Computed values

1. amorphous InGaZnO4 quenched at 3 K/ps, O atom (bonded to 2 In and 1 Zn; to 3 In and 1 Zn without the defect; 3.78 Å from the defect) at an O vacancy holding two H (charge +2; as one H on metal and a hydroxyl; the missing O was bonded to 2 In, 1 Ga and 1 Zn; nearest metals Ga at 1.9 Å, Zn at 2.1 Å, In at 2.3 Å, In at 2.5 Å and Zn at 3.3 Å): HSE06 on r2SCAN geometries (remark: such values missed their lab check; a learned potential made the glass) ¹⁷O NMR quadrupolar coupling parameter C_Q 5.28 MHz